AlB4P3As2 [R3m, no. 160], under 3 GPa by DFT-LDA → volume 13.4 Å³ per atom
SrMgPdGe2 [F222, no. 22] by GGA-PBEsol → volume 20.3 Å³ per atom
ordered Sn0.5Ge0.5S2 [Pc, no. 7] by r²SCAN+D3(BJ)-ATM → hole mass (harmonic mean over directions) 0.794 m_e, highest zone-centre vibration of the computed cell 413.0 cm⁻¹
ordered Ag2ZnSiSe2.5S1.5 [P1, no. 1] by PET-OMAD-S (machine-learned potential) → formation energy -0.42 eV per atom
K2BaO2 [P-3m1] by GGA-PBEsol → static dielectric constant 23.3
ordered Sr2Mg0.5Zn0.5AlIn2 [P1, no. 1] by GGA-PBEsol → volume 27.0 Å³ per atom
ordered HgSe0.8Te0.2 [R3m, no. 160], ε = +2.4% along [0001], all other strain components zero by Stillinger-Weber (force field) → lowest optical phonon at the zone centre (negative if imaginary) 24.27 cm⁻¹
ordered GeSe0.5Te0.5 [R3m, no. 160] by rev-vdW-DF2 → formation energy -0.13 eV per atom